First-principles data

Compound  Case  Theory  Remark  Bond dissociation energy at 0 K [eV]
dissociation of gaseous Al(OH) into Al and OH  -  r²SCAN-D4//ωB97X-D3(BJ)  not checked against measurements  5.45
gas-phase dissociation IrCp(CO) → Ir(CO) + Cp  -  r²SCAN-D4//ωB97X-D3(BJ)  not checked against measurements; a ground state's spin is unsure  3.22
the gas-phase dissociation Si(NiPr2) → Si + NiPr2  -  B2GP-PLYP-D3(BJ)//ωB97X-D3(BJ)  not checked against measurements  3.89
gas-phase dissociation n-C6H14 → CH3CH2CH2CH2CH2 + CH3  parent molecule: hexane  CCSD(T)//ωB97X-D3(BJ)  not checked against measurements  3.78
gas-phase dissociation Sn(tBu)(NMe2)2 → Sn(tBu)(NMe2) + NMe2  -  B2GP-PLYP-D3(BJ)//ωB97X-D3(BJ)  not checked against measurements  1.17
gas-phase PF2Br fragmenting into PF2 and atomic bromine  -  ωB97M-V//ωB97X-D3(BJ)  not checked against measurements  2.95
gas-phase dissociation TiCpF → TiF + Cp  -  r²SCAN-D4//ωB97X-D3(BJ)  not checked against measurements  4.29
dissociation of gaseous Rh(OH) into Rh and OH  -  PBE0-D3(BJ)//ωB97X-D3(BJ)  not checked against measurements; a ground state's spin is unsure; an atom's spin-orbit lowering may be too small  2.92
gas-phase dissociation Si(O)Me2 → SiMe2 + O  -  B2GP-PLYP-D3(BJ)//ωB97X-D3(BJ)  not checked against measurements  6.61
reaction PtH(g) → Pt(g) + H(g)  -  B2GP-PLYP-D3(BJ)//ωB97X-D3(BJ)  not checked against measurements; a ground state's spin is unsure  3.37
MoH + CO dissociation channel of the isolated MoH(CO) molecule  -  B2GP-PLYP-D3(BJ)//ωB97X-D3(BJ)  not checked against measurements  0.93
gas-phase dissociation Si(nPr)(OMe)2 → Si(OMe)2 + nPr  -  B2GP-PLYP-D3(BJ)//ωB97X-D3(BJ)  not checked against measurements  1.54